Calculated properties

Mn3Mo [Immm, orthorhombic], (001)-plane biaxial strain: -2.4%, cell clamped out of plane
functional: PBEsol+SOC
density of states within about 0.2 eV of the Fermi energy: 1.442 states/eV per atom
largest local magnetic moment (spin contribution): 1.344 μB
largest orbital moment magnitude on any atom: 0.007 μB